Simulation summary

## Ga2SSeTe in Cm, (010) surface, 9.7 Å film
HSE06 hybrid DFT results
calculated band gap: 2.54 eV

## (101) MgZr₃Co₂ surface in P4/mmm, 5.9 Å slab
HSE06 hybrid DFT results
calculated band gap: 0.00 eV

## Nb2Ir2GaSb in I-42d
vdW-DF-cx results
calculated band gap: 0.26 eV

## Ca₃Pd₄Sn₂ in C2/m
vdW-DF2 results
calculated band gap: 0.00 eV

## (11-20) Sc₂Pd₃Sn₂ surface in R3m, 6.8 Å slab
HSE06 hybrid DFT results
calculated band gap: 0.00 eV

## SrIr₂Si₂, (100) thin film, ≈8-Å-thick layer, indices in the ordered crystal's lattice basis
HSE06 hybrid DFT results
calculated band gap: 0.00 eV

## (11-20) ilmenite nickel titanate surface in R-3, 5.0 Å slab
r2SCAN meta-GGA results
remark: not the ground state
calculated band gap: 1.33 eV

## (100) NaMg₂AlS₄ surface in I-42m, 12.0 Å slab
HISS results
calculated band gap: 3.60 eV